## IrTa/amorphous SiO₂ stack
r²SCAN with HSE06 band edges results
remark: a learned potential made the glass; doubtful
ΦBp: 5.001 eV

## amorphous AlN₀.₁₄O₁.₂₉ on 4H-SiC
dielectric-dependent PBE0 results
remark: a learned potential made the glass
calculated energy gap of the insulator: 6.479 eV

## V₃Sn/SiGe (110)
r²SCAN with HSE06 band edges results
remark: this method failed its lab check
ΦBn: 0.48 eV
ΦBp: 0.56 eV

## Fddd TiGe2(111) on P4/nmm LaSF(001)
r²SCAN+rVV10 results
shortest interatomic distance across the interface: 2.46 angstrom
interfacial dipole: -0.19 eV